Calculated properties

HSE gives TaMo$_3$ (Immm, no. 71) (remark: without LO-TO splitting) a highest Γ-point phonon frequency of 267 cm-1. OFR2 predicts that Ag$_2$In$_2$Te$_3$Se (C2, no. 5) has a formation energy of -0.34 eV per atom. LDA predicts that Cs4OBrI (I4mm) (remark: doubtful) has a harmonic average of the effective mass of holes over crystal directions of 0.959 m_0. GGA-PBEsol gives Sc3Cu2Zn (P4/mmm) (+0.5% uniaxial strain along [110]) a lowest q = 0 optical phonon frequency ν$_{opt}$ (minus sign if imaginary) of 102.5 cm-1. GGA-PBEsol predicts that Ni$_2$PbO$_4$ (Fd$\bar{3}$m, no. 227) (remark: doubtful) has a volume per atom of 11.6 A^3/atom. GGA-PBEsol predicts that CaYAuAg (F$\bar{4}$3m, no. 216) has an intrinsic resistivity at 300 K of 16.0 μΩ-cm. EAM (force field) gives Mo$_3$Ag (Pm$\bar{3}$n, no. 223) an arithmetic mean of the Voigt and Reuss shear moduli of 113.5 GPa, a Young's modulus (Voigt–Reuss–Hill average) of 295.8 GPa, an elastic stiffness constant C$_{11}$ of 440.2 GPa, an elastic stiffness constant C$_{12}$ of 154.1 GPa, an elastic stiffness constant C$_{44}$ of 97.21 GPa and a ν$_H$ of 0.302. GGA-PBEsol gives TiNbCN (P4mm, no. 99) a B$_0$ of 305 GPa. BLYP predicts that Pd$_2$CuIn (P4/mmm, no. 123) has a density of states within about 0.2 eV of the Fermi energy of 0.249 states/eV per atom and an average electron speed at the Fermi level of 6.007 10⁵ m/s. MACE-MPA-0 (machine-learned potential) gives Sc$_2$ZrAlC (P4/mmm, no. 123) a lowest q = 0 optical phonon frequency ν$_{opt}$ (minus sign if imaginary) of 121.3 cm-1. r²SCAN gives TiIrGe (F-43m) a density of states within about 0.4 eV of the Fermi energy of 1.071 states/eV per atom, an arithmetic mean of the Voigt and Reuss shear moduli of 44.17 GPa, a Young's modulus (Voigt–Reuss–Hill average) of 122.3 GPa, an elastic stiffness constant C$_{11}$ of 227.1 GPa, an elastic stiffness constant C$_{12}$ of 151.5 GPa and an elastic stiffness constant C$_{44}$ of 49.02 GPa. r²SCAN gives V$_4$CrFe (P4/mmm, no. 123) a volume per atom of 12.2 A^3/atom. EV93 gives SnGeSi$_4$ (Cm, no. 8) an electron band mass of 0.28 m_0. LDA gives Mg4O3F2 (C2/m) (remark: doubtful: it includes the strain energy of another functional's geometry) a formation energy of -3.28 eV per atom. TASK gives Al5P4As (I-4) a harmonic average of the effective mass of holes over crystal directions of 0.369 m_0. GGA-PBEsol predicts that Cd$_3$HgZn$_2$Te$_6$ (P3m1, no. 156) (at 1.5 GPa) (remark: without LO-TO splitting) has a highest Γ-point phonon frequency of 195 cm-1. BEEF-vdW gives H$_2$Hg$_2$O$_3$ (P$\bar{3}$m1, no. 164) (using the H$_2$Cd$_2$O$_3$ cell parameters) a lowest q = 0 optical phonon frequency ν$_{opt}$ (minus sign if imaginary) of -174.8 cm-1. r²SCAN+rVV10 predicts that GeClBr (Pmn21) (remark: without LO-TO splitting) has a highest Γ-point phonon frequency of 286 cm-1. GGA-PBEsol predicts that PbCdSSe (C2/m) has a polycrystalline shear wave velocity of 1.841 km s⁻¹ and a Debye temperature from elastic wave velocities of 213.2 K. AM05 predicts that RbO$_2$F$_2$ (C2/m, no. 12) (remark: doubtful: it relaxed to a cell whose proportions differ from the given one's by over 8%) has a formation energy of -1.15 eV per atom. BEEF-vdW predicts that TaNb$_2$Ru$_2$N$_5$ (P3m1, no. 156) has a volume per atom of 10.9 A^3/atom. PBEsol+SOC gives Rb$_2$CaCdAs$_2$ (P$\bar{4}$m2, no. 115) a calculated smallest valence-to-conduction band gap at the same k-point of 0.503 eV. GGA-PBEsol predicts that TaRhCu$_4$ (F$\bar{4}$3m, no. 216) has a formation energy of -0.14 eV per atom. r²SCAN gives FrRb$_2$TaO$_4$ (I$\bar{4}$2m, no. 121) a volume per atom of 23.9 A^3/atom. HSE predicts that Al$_5$Sb$_3$As$_2$ (Cm, no. 8) (biaxially strained by +1.5% in the (001) plane) (remark: without LO-TO splitting) has a highest Γ-point phonon frequency of 344 cm-1. r²SCAN predicts that LaRhAl$_4$Si$_2$ (P4/mmm, no. 123) has a phonon resistivity ρ$_{ph}$ perpendicular to c at T = 300 K of 30.23 μΩ-cm, a c-axis ρ$_e$-ph at 300 K of 47.06 μΩ-cm, an electron-phonon coupling strength λ of 0.464 and an electron mean free path λ (300 K) of 6.903 nm. revTPSS gives ScInGaAl (Pmmm, no. 47) (remark: doubtful: it includes the strain energy of another functional's geometry) a formation energy of -0.43 eV per atom. rVV10 gives Ca$_2$Pd$_3$In (R$\bar{3}$m, no. 166) a density of states within about 0.2 eV of the Fermi energy of 0.454 states/eV per atom. GGA-PBEsol predicts that CrAs$_2$ (C2/m, no. 12) (uniaxially strained by +1.5% along [001]) has a density of states within about 0.2 eV of the Fermi energy of 0.415 states/eV per atom, a ΔE vs. the undeformed cell of 2.253 meV atom⁻¹ and an applied uniaxial stress (σ > 0 for tension) of 3.450 GPa. GFN1-xTB (tight binding) predicts that Al$_4$NPAs$_2$ (Pm, no. 6) has a B$_0$ of 70 GPa. HSE gives La$_4$N$_2$S$_3$ (C2/c, no. 15) a volume per atom of 23.6 A^3/atom. PBE0 gives chalcopyrite CdGeP$_2$ (biaxially strained by -1% in the (001) plane) a lowest q = 0 optical phonon frequency ν$_{opt}$ (minus sign if imaginary) of 66.94 cm-1.